Calculated properties

InSc₅N₆ (space group C2/m) | MACE-MPA-0+D3(BJ) (machine-learned potential) | E_f -1.75 eV/atom
InAl₂ScO₆ (space group R3) | MACE-MPA-0 (machine-learned potential) (remark: without LO-TO splitting) | highest Γ-point phonon frequency 669 1/cm
LaB₆ (space group Pm3̄m) | DFT-PBE | Poisson's ratio (Voigt–Reuss–Hill average) 0.198 | polycrystalline longitudinal elastic wave velocity v_l 8.617 km/s | speed of sound (shear waves, polycrystal) 5.287 km/s | Debye temperature derived from elastic moduli 800.0 K; vs measured: Poisson's ratio = 0.2, Debye temperature = 885 K
PtFe₇ (space group Im3̄m) | MACE-MPA-0 (machine-learned potential) (remark: without LO-TO splitting) | highest Γ-point phonon frequency 282 1/cm